Compound  Space group  System  Functional  Remark  Result
titanium nickel germanide TiNi₆Ge₆  P6/mmm  (101̄1) surface plane, slab thickness = 7.5 Å  DFT (LDA)  -  electronic DOS in a window of about ±0.2 eV centered on the Fermi energy 0.828 states/eV per atom; max. atomic spin moment m_s 0.000 Bohr magnetons
intermetallic La₂Cu₂Ga  Immm  -  DFT (PBEsol)  -  lowest optical-branch frequency at the BZ center (negative for an imaginary mode) 58.69 cm⁻¹
intermetallic Sr₂In₃  C2/m  Pb incorporated on the In sublattice (Pb_In) (site 1 of 3), 1/18 substitution  MS-PBEl  doubtful: it includes the strain energy of another functional's geometry  ΔE_sub -0.24 eV
titanium gold carbide Ti₂Au₂C  R3̄m  (101̄1) surface plane, slab thickness = 10.5 Å  HISS  -  calculated bandgap 0.00 eV
scandium nickel antimonide ScNi₂Sb  Fm3̄m  -  optB88-vdW  -  electronic DOS in a window of about ±0.4 eV centered on the Fermi energy 0.522 states/eV per atom
θ-TaN  P-6m2  (11-20) surface, 5.9 Å film  DFT (r2SCAN)  -  electronic DOS in a window of about ±0.2 eV centered on the Fermi energy 0.542 states/eV per atom
intermetallic AuCu₂Zn  I4/mmm  (100) surface plane, slab thickness = 3.8 Å  DFT (PBEsol)  -  calculated bandgap 0.00 eV
Na2CN2  C2/m  (010) surface, 14.8 Å film  DFT (LDA)  doubtful: it includes the strain energy of another functional's geometry  surface formation energy 0.45 J m⁻²